DFT results

Ca2Au3Ga (space group R-3m), on the lattice of Ca2Pd3Ga by HSE06 => calculated bandgap energy 0.00 eV
FeHfBC (space group P4/nmm, no. 129) by PET-OMat-S (machine-learned potential) (remark: not the ground state) => Hill shear modulus 116.2 GPa, Young's modulus (Voigt–Reuss–Hill average) 294.4 GPa, elastic stiffness c11 352.3 GPa, elastic stiffness c12 198.9 GPa, elastic stiffness c13 99.21 GPa, elastic stiffness c33 396.9 GPa